Computed values

formula  theory  remark  shortest adsorbate-surface Cu-Cu bond length [Å]  smallest bond length between C of the adsorbate and Cu of the surface [Å]  Cu–C bond length in the adsorbate [Å]  longest C-C bond length in the adsorbate [Å]
Cu(cyclo[CCHCHCHCH])* on Cu(111)  rev-vdW-DF2  an adsorbate's ring lies on the surface, and has nearly left its metal  2.40  2.13  1.91  1.45